First-principles data

Q: What does DFT (LDA) give for a rutile TiO2 supercell (8 formula units) with 4 Hf substituting for Ti (SQS, no configurational averaging, zero stress, space group: Cm, axes: ideal rutile cell, a ≤ b) (remark: the same calculation in PBEsol on the r2SCAN+rVV10 structure missed its lab check)?
A: The ε_∞ along a is 5.73, the ε^∞_bb is 5.73 and the high-frequency relative permittivity parallel to the c axis is 6.65.

Q: What does r2SCAN+rVV10 give for LaScO3 with the perovskite structure (Pnma phase, no external stress, a ≤ b ≤ c in pseudocubic notation) (remark: not checked against measurements; from finite fields, so perhaps 2-3% low)?
A: The ε_∞ along a is 4.54, the ε^∞_bb is 4.68 and the high-frequency relative permittivity parallel to the c axis is 4.68.

Q: What does DFT (PBEsol) give for a rutile TiO2 supercell (16 formula units) with 1 Sn substituting for Ti (stress-free, space group Cm, the ideal rutile cell's axes a ≤ b) (remark: the same calculation in PBEsol on the r2SCAN+rVV10 structure missed its lab check)?
A: The ε_∞ along a is 7.00, the ε^∞_bb is 6.99 and the high-frequency relative permittivity parallel to the c axis is 8.40.

Task: estimate the DFT (PBEsol) result for the 8-formula-unit anatase TiO2 supercell with 5 Sn substituted for Ti (one SQS realization, zero-stress geometry, s.g. P2, axes in the parent anatase setting with a ≤ b) (remark: the same calculation in PBEsol on the r2SCAN+rVV10 structure missed its lab check).
Answer: ε_∞ along a 4.81, ε^∞_bb 4.81 and high-frequency relative permittivity parallel to the c axis 4.85

Q: What does PBEsol on r2SCAN+rVV10 geometries give for a rutile cell of 8 TiO2 formula units in which 1 Y and 1 Sb occupy Ti sites (zero-stress geometry in C2/m, lowest-energy atomic arrangement found, directions of the perfect rutile cell, taking a ≤ b) (remark: this method missed its lab check)?
A: The ε_∞ along a is 5.93, the ε^∞_bb is 5.93 and the high-frequency relative permittivity parallel to the c axis is 6.72.

Task: estimate the PBEsol on r2SCAN+rVV10 geometries result for a rutile cell of 8 TiO2 formula units with 1 Ti replaced with Al and 1 H inserted interstitially (lowest-energy config. found, film: (110), biaxial strain: -2%, SG P1, axes: ideal rutile with a ≤ b) (remark: this method missed its lab check).
Answer: ε_∞ along a 6.26, ε^∞_bb 6.37 and high-frequency relative permittivity parallel to the c axis 7.29

Task: estimate the PBEsol on r2SCAN+rVV10 geometries result for Ga-substituted rutile TiO2 (8-f.u. supercell, 2 Ga_Ti, 1 oxygen vacancy) (most stable structure found, P1 symmetry, (110) film epitaxially constrained to RuO2, axes referred to ideal rutile with a ≤ b) (remark: this method missed its lab check; for one orientation of the dopants).
Answer: ε_∞ along a 6.16, ε^∞_bb 6.30 and high-frequency relative permittivity parallel to the c axis 7.01

Q: What does PBEsol on r2SCAN+rVV10 geometries give for the anatase polymorph of TiO2 with 2 Ga and 1 W incorporated substitutionally at Ti sites for every 8 formula units (lowest-energy configuration found, zero stress, space group Cm, ideal anatase axes with a ≤ b) (remark: this method missed its lab check)?
A: The ε_∞ along a is 6.00, the ε^∞_bb is 5.94 and the high-frequency relative permittivity parallel to the c axis is 5.65.